{"formula": "gaseous Zr(OH)", "case": "name: hydroxozirconium", "xc": "ωB97M-V without VV10//ωB97X-D3(BJ)", "dipole moment [D]": 0.81}